Computed values

With HSE06, we obtain for C₁₁H₁₁IN₄O in P1̄, triclinic a calculated electronic band gap of 2.6 eV. Calculations on La₅AuSe₈ in I4̄, tetragonal with HSE06 yield a calculated electronic band gap of 1.5 eV. With HSE06, we obtain for Cu₂TeCl₆ in R3̄, rhombohedral a calculated electronic band gap of 2.6 eV. Calculations on V2Ni5Pt2 in P-1 with r²SCAN yield a calculated electronic band gap of 0.0 eV. Calculations on In₂SiF₈ in C2/m, monoclinic with HSE06 yield a calculated electronic band gap of 3.2 eV. Calculations on C26H18N6PtS4 in P-1 with r²SCAN+rVV10 yield a calculated electronic band gap of 1.1 eV. With r²SCAN, we obtain for La₄Zn₂InAl in R3̄m, rhombohedral a calculated electronic band gap of 0.0 eV. Calculations on SnGeSe₂ in Pmc2₁, orthorhombic with GW (G0W0@r²SCAN) yield a calculated electronic band gap of 1.3 eV. With HSE06, we obtain for C7H10OS4Si in P-1 a calculated electronic band gap of 3.8 eV. Calculations on C₁₅H₁₃N₃O₃ in P1̄, triclinic with HSE06 yield a calculated electronic band gap of 2.5 eV. Calculations on YCo2BC in Cmcm with HSE06 yield a calculated electronic band gap of 0.0 eV. Calculations on BaV₃O₈ in P2₁/m, monoclinic with HSE06 yield a calculated electronic band gap of 3.0 eV.